Simulation summary

Crystal & Space group & System & Method & Remark & Result \\
\hline
otherwise H-covered Ge(001)-2×1 & - & reaction SnH3* + H* → SnH2* + H2(g) (elimination from an adsorbed fragment; the group's H leaves with the other site's H) at the two atoms of one dimer (Ge-SnH3 and Ge-H), 2.56 nm² cell & rev-vdW-DF2//r2SCAN+rVV10 & not checked against measurements & activation energy 1.27 eV \\
the gas-phase abstraction Sc(Me-amd)3 + OH → Sc(CH3NC(CH2)NCH3)(Me-amd)2 + H2O & - & Me-amd: N,N'-dimethylacetamidinate & ωB97M-V//ωB97X-D3(BJ) & this method missed its lab check on transition metals' reaction enthalpies & ΔH of reaction at 298 K -84.3 kJ/mol; Gibbs free energy of the products relative to the reactants at 100 °C and 1 bar -93.5 kJ/mol; Gibbs free energy of the products relative to the reactants at 200 °C and 1 bar -96.3 kJ/mol; Gibbs free energy of the products relative to the reactants at 300 °C and 1 bar -99.3 kJ/mol; Gibbs free energy of the products relative to the reactants at 400 °C and 1 bar -102.3 kJ/mol \\
BaTiO₃ & P4mm & tetragonal perovskite cell, (010) plane sheared in [101], only that shear stress nonzero & DFT (r2SCAN) & in r2SCAN the structure is unstable, or nearly so, even before it's strained; the structure may change to another form before the highest stress; past the peak, where the crystal may have given way & deformation energy (36.8% strain in shear) 241.3 meV/atom \\
amorphous InGaZnO4 with 6.9 OH per nm² & - & loss peak (mostly the symmetric C-H stretch of CH2 bonded to C and Zn) in the infrared difference spectrum (after less before, reacting groups only, field normal to the surface, 20 cm-1 line width) of the step O-H* + O-ZnEt* → (O)2Zn* + C2H6 (earlier: ZnEt2 binds at O-H and loses Et as C2H6), 1.2 nm² cell & r2SCAN+rVV10 & such values missed their lab check in r2SCAN+rVV10; one small patch, and a learned potential made the glass; the product may have lower forms & harmonic normal-mode frequency 3018 cm^-1 \\
Pb₂ZrTiO₆ & R3m & Fe substituting for Ti (FeTi) & DD-RSH-CAM & less sure for a partly filled d or f shell; a charge may not be stable; this method missed its lab check & charge-state transition level (+1/0) referenced to the VBM 0.37 eV; donor ionization energy (+1/0) 4.04 eV; acceptor ionization energy (0/-1) 0.42 eV; charge-state transition level (0/-1) under the CBM 3.99 eV \\
wurtzite Al₀.₆₇Sc₀.₃₃N(0001) thin-film capacitor with its top and bottom Pt(111) electrodes shorted together & - & 8 cation planes thick, ordered alloy with zigzag chains of the rarer cation, fcc Pt strained to fit the film, abrupt single-domain model, polarized from bottom to top, with one N vacancy in the layer of cation plane 6 from the bottom, one per 55 Å², neutral cell, planes counted from the interface that the polarization points away from & r2SCAN+rVV10 & not checked against measurements & Fermi-level density of states of cation layer 7 0.0077 per eV per cation; Fermi-level density of states of cation layer 8 0.018 per eV per cation \\
RuAl & Pm3̄m & S on Al's site near Al on Ru's site & LAK + defect scattering theory & not checked against measurements & Δρ_0/c in the dilute limit 10.9 μΩ cm per at.% \\
gas-phase reaction Ti(CH₃)Cl₃ + H₂O₂ → Ti(CH₃)(OOH)Cl₂ + HCl & - & - & ωB97X-D3(BJ) & - & entropy of activation at 298 K and 1 bar (singlet pathway, from separated reactants) -169.3 J/(mol K); zero-point energy correction to the activation enthalpy from separated reactants (singlet pathway) -5.6 kJ/mol \\
clean (101̄0) surface of GaN & - & reaction N2H4(g) → NH2* + NH2* (dissociative adsorption; NH2 goes to the Ga atom and NH2 to the N atom) at two bonded surface atoms (bare Ga and bare N), in-plane supercell area 1.32 nm² & rev-vdW-DF2//r2SCAN+rVV10 & r2SCAN+rVV10 missed its lab check on barriers; its electronic state is in doubt & surface reaction barrier from the adsorbed reactant, E_act 2.99 eV; TS energy vs. separated reactants 0.99 eV; reverse activation energy 2.83 eV \\
freestanding ZrO₂ membrane with (111) faces and 10 cation layers, derived from the polar oIII polymorph (Pca2_1) & - & polar direction c, 46 Å² surface cell with 1 H⁺ attached to the negative face and 1 OH⁻ to the positive face & r2SCAN+rVV10 & not checked against measurements; the bare film is only metastable; sensitive to the arrangement of H & IP − IP_bare (each from the bulk valence band edge and averaged over both faces) -0.76 eV \\
N₂ adsorbed on Al/Cu-terminated η2-CuAl (001) (b < c < a axis convention) & - & - & detailed balance with unit sticking on rev-vdW-DF2 & this method missed its lab check on binding energies & desorption rate constant at 200 °C, log10(k/s⁻¹) 13.0; desorption rate constant at 300 °C, log10(k/s⁻¹) 13.3; desorption rate constant at 400 °C, log10(k/s⁻¹) 13.4 \\
substitutional Ge on the W site in amorphous Ta₄₀W₃₅Si₂₅ & - & average over sites & PBEsol on r2SCAN geometries & not checked against measurements; a learned potential made the glass; only 2 sites gave a value & substitutional formation energy referenced to bulk Ge and bulk W 0.18 eV \\
amorphous Ga-Zn oxide (Ga:Zn = 1:5) & - & O atom (bonded to 4 Zn; to 5 Zn without the defect; 2.85 Å from the defect) at an O vacancy with one H 2.6 Å away (charge -1; as H on metal; the missing O was bonded to 1 Ga and 2 Zn; the metals nearest to the vacant site are Zn at 1.4 Å, Zn at 1.5 Å, Zn at 1.8 Å, Ga at 2.5 Å and Zn at 2.9 Å) & DFT (r2SCAN) & such values missed their lab check; a learned potential made the glass; it may ionize in a larger cell; metals trap two of the electrons, and in HSE06 such forms are almost never as stable as charge +1; the sign means little, as η is near 1 & oxygen-17 quadrupolar coupling C_Q -2.19 MHz; EFG asymmetry parameter η 0.99 \\
gaseous ZnCl2(OH2) & - & name: aquadichlorozinc & G0W0@ωB97X-D3(BJ)//ωB97X-D3(BJ) & - & vertical ionization energy from occupied level 1 (counted from the HOMO, degenerate levels as one) 11.2 eV \\
O vacancy near the SiO₂/strained-Si₀.₅Ge₀.₅(001) interface, strain set by Si & - & 2.0 Å into the amorphous SiO2 from interface 1, total charge 0, reaction: Si-Si + HF → Si-F + H-Si & DFT (r2SCAN) & one path at one site in one model; an end point may not be fully relaxed; the path dips below its end; the products have a lower arrangement; not checked against measurements & energy change of the reaction (products minus reactants) -0.62 eV \\
cleavage of the Si–O bond in the borosilicate glass model cluster SiF₃-OB(OH)₂ by aqueous H₃PO₄ & - & associative pathway, 3 additional explicit waters, etchant concentration 1 mol/L & PBE0-D3(BJ)/SMD//B3LYP-D4 & this method missed its lab check & Gibbs free energy of the first intermediate (adduct) relative to the separated reactants at 25 °C -1.1 kJ/mol \\
Mo₃Al & Pm3̄n & Ge substituting for Mo (GeMo), rich limits from the elemental reference phases or the onset of spontaneous vacancy formation, neglecting secondary compound phases & RPBE on r2SCAN geometries & not checked against measurements & heat of solution of bulk germanium at the Mo-rich limit 1.56 eV; heat of solution of bulk germanium at the Al-rich limit 1.26 eV \\
RhCl(CO)(ad) → RhCl(ad) + CO(ad) on RhSi(011) (MnP prototype, axis lengths b < a < c, Si-terminated) with Si precoverage 15.2 nm⁻² & - & slab cell with a surface area of 1.58 nm² & optB88-vdW//rev-vdW-DF2 & the same calculation in rev-vdW-DF2 missed its lab check on clean surfaces' barriers; the barrier may be too high, as the path starts above the reactants' lowest state; the clean surface was searched harder than the layer; the clean surface's value is doubtful & transition-state destabilization relative to the clean surface, both energies referenced to the gas (positive = less stable) -0.13 eV \\
Pt2Al3 & P-3m1 & free-standing 0.58 nm diameter [2-1-10] nanowire, 7 atoms per repeat, as Al4Pt3 & PBEsol on rescaled r2SCAN geometries & not checked against measurements & excess energy with respect to bulk at 0 K with metallic platinum as the reference for surplus atoms 1.277 eV per atom; E_excess/A_nominal at 0 K (surplus atoms vs. metallic Pt) 1.87 J/m^2 \\
amorphous In-Ga-Zn oxide (In:Ga:Zn = 1:4:1) & - & O atom (bonded to 1 In and 2 Ga; 3.93 Å from the defect) at an O vacancy (charge 0; the missing O was bonded to 1 In, 1 Ga and 1 Zn; nearest metals Ga at 1.5 Å, In at 1.8 Å, Zn at 2.5 Å, Ga at 3.3 Å and Ga at 3.5 Å) & LAK on r2SCAN geometries & such values missed their lab check; a learned potential made the glass & oxygen-17 quadrupolar coupling C_Q 3.59 MHz \\
freestanding ZrO₂ membrane with (111) faces and 6 cation layers, derived from the polar oIII polymorph (Pca2_1) & - & c-polarized, +P face with 1 extra OH⁻ and −P face with 1 extra H⁺, doped 2 Y for Zr with 1 O vacancy per 46 Å² cell, dopants at the +P surface & PBEsol on r2SCAN+rVV10 geometries & not checked against measurements; includes a lasting rearrangement of the host & solution energy with chemical potentials set by bixbyite-type Y₂O₃ and m-ZrO₂ -0.758 eV per Y \\
Si(111) surface with each outermost Si atom capped by one Cl atom & - & surface Si atom (bonded to 3 Si, and to F of the adsorbate; 1.3 Å below the adsorbate-free surface's top heavy atom) beside reacted XeF2 (split into Xe (with no bond to the surface) and 2 × F (on Si)), θ = 0.87 nm⁻² & PBEsol ΔSCF on r2SCAN+rVV10 geometries & its lab check passed, but had no case like this; other products may be lower & binding energy E_b of the silicon 2p3/2 level with respect to the vacuum level of the surface without adsorbates (calibrated to one measured line) 105.81 eV; Si 2p3/2 CLS relative to the substrate component 0.68 eV \\
elementary step *CH₃CH₂I → *CH₃CHI + *H on Ir(111) in the presence of 1.9 adsorbed MeCp per nm² & - & slab cell with a surface area of 1.61 nm² & optB88-vdW//rev-vdW-DF2 & the same calculation in rev-vdW-DF2 missed its lab check on clean surfaces' barriers; the barrier may be too high, as the path starts above the reactants' lowest state; any barrier to entering the layer is left out & apparent activation energy relative to the gas-phase reactant 0.10 eV \\
a-In–Ga–Zn–O with cation ratio In:Ga:Zn = 2:3:1 & - & In atom (bonded to 5 O and 1 H; to 7 O without the defect; 1.92 Å from the defect) at an O vacancy holding one H (charge +1; as H on metal; the missing O was bonded to 2 In and 2 Ga; nearest metals In at 2.1 Å, Ga at 2.2 Å, Ga at 2.4 Å, In at 2.5 Å and Zn at 2.9 Å) & HSE06 on r2SCAN geometries & such values missed their lab check, which had only other elements; a learned potential made the glass & C_Q(¹¹⁵In) -157 MHz \\